Calculations on a shorted FeCAP made of (001)-oriented Pca21 HfO$_{2}$ and (111)-oriented, nitrogen-terminated TaN electrodes (8 cation planes thick, rock-salt TaN strained to fit the film, abrupt single-domain model, polarization counted from cubic fluorite) with LDA on r2SCAN+rVV10 geometries (remark: the same calculation in HSE06 missed its lab check; an electrode reconstructed) yield an electron barrier height for polarization directed away from the interface of 1.47 eV, an electron SBH at the interface on the head side of the polarization vector of 2.85 eV, a φ$_{Bp}$ at the interface where P points from the electrode into the film of 2.94 eV and a depth of the valence-band maximum below the electrode Fermi level (P toward the interface) of 1.56 eV.
With rev-vdW-DF2, we obtain for adsorbed InCl$_{3}$ on bare Mo(110) (coverage 0.89 per nm², reacted: split into In (on Mo) and 3 × Cl (on Mo), 3 In-Cl bonds opened) a shortest adsorbate–surface In–Mo distance of 2.83 Å.
Calculations on gaseous Zr(NEtMe)⁻ (triplet, anion of: (ethylmethylamido)zirconium) with ωB97X-D3(BJ) yield a Hirshfeld atomic charge of Zr of -0.59 e, a q$_{Hirshfeld}$(NEtMe) of -0.41 e, a Hirshfeld N$_{α}$ − N$_{β}$ for the Zr atom of 1.94 and a sum of Hirshfeld atomic spin populations over the ethylmethylamido ligand of 0.06.
With r2SCAN+rVV10, we obtain for a surface Ni atom (bonded to 6 Al and 3 Ni, and to Ti of the adsorbate; 0.2 Å below the adsorbate-free surface's top heavy atom) beside intact adsorbed TiF4 on bare NiAl(110) (coverage 1.08 per nm²) a distance from Ni to its nearest bonded Al neighbour of 2.34 Å, a d$_{max}$(Ni–Al) of 2.63 Å, a shortest Ni–Ni bond length of 2.70 Å, a largest bond length d(Ni–Ni) of 2.77 Å and a Ni–Ti(ads) bond length of 2.24 Å.
Calculations on an isolated system of one neutral carbon atom and one neutral tin atom (lowest electronic state found, classical scattering by the repulsive part of the potential, by centre-of-mass energy) with scalar-relativistic PBE0 (remark: not checked against measurements) yield a σ$_{m}$ at 100 eV of 2.72 Å², a σ$_{m}$ at 300 eV of 1.56 Å², a σ$_{m}$ at 1000 eV of 0.758 Å² and a σ$_{m}$ at 3000 eV of 0.330 Å².
With r2SCAN + a Boltzmann size-effect model, we obtain for B2 PdCu (#221) ((111) top surface, current along [10-1], single crystal with fully diffuse surfaces) (remark: not checked against measurements; its bulk resistivity comes from a calculation that missed its lab check) a 295 K resistivity of a 5 nm-thick film of 13.6 μΩ·cm, a 295 K resistivity of a 10 nm-thick film of 8.87 μΩ·cm and a 295 K resistivity of a 20 nm-thick film of 6.29 μΩ·cm.
With scalar-relativistic ωB97M-V, we obtain for an isolated pair of neutral O and Sr atoms (lowest electronic state found, relative to the separate atoms) (remark: not checked against measurements) a potential energy of interaction with the atoms 1 Å apart of 42.40 eV, a potential energy of interaction with the atoms 1.1 Å apart of 24.03 eV, a potential energy of interaction with the atoms 1.2 Å apart of 13.11 eV, a potential energy of interaction with the atoms 1.3 Å apart of 6.385 eV, a potential energy of interaction with the atoms 1.4 Å apart of 2.094 eV and a potential energy of interaction with the atoms 1.5 Å apart of -0.683 eV.
Calculations on Co at the coincidence interface of Cu(111) with N-terminated TiN(111) (one solute atom per 0.66 nm², matched at 4:3 surface cells, rotated by 30°, TiN strained by -2.4% and -2.4%) with DFT (PBEsol) (remark: not checked against measurements; an idealized interface, with no sites tried inside the TiN) yield a segregation energy at the most stable site, relative to a substitutional site in bulk Cu (negative = favorable segregation) of -0.32 eV.